Computed values

Compound	System	Functional	Remark	Result
α-cristobalite SiO2(101) slab with single (Q3) silanols at a coverage of 4.9 nm⁻²	W atom (in F4W; bonded to 4 F, and to 2 O of the surface) of the adsorbed product of the step O-H* + O-WF5* → (O)2WF4* + HF (earlier: WF6 binds at O-H and loses F as HF), at a coverage of 0.61/nm²	r2SCAN+rVV10	the product may have lower forms	shortest bond length W-F 1.85 Å; longest bond length W-F 1.87 Å; bond length W-O (to the surface) 1.86 Å; height above the adsorbate-free surface's top heavy atom 1.0 Å
c-Si	substitutional tellurium next to substitutional tellurium, charge 0, atom: Si with 3 Si at 2.33 to 2.34 Å and 1 Te at 2.58 Å, 2.6 Å from the defect	PBEsol ΔSCF on r2SCAN geometries	such values missed their lab check; one k-point can split like atoms by about 0.3 eV; the frozen core may make Si's shifts 10 to 20% too large; less sure, as charge may have moved towards the hole	core-level Si 2p binding-energy shift (relative to the perfect crystal) 0.45 eV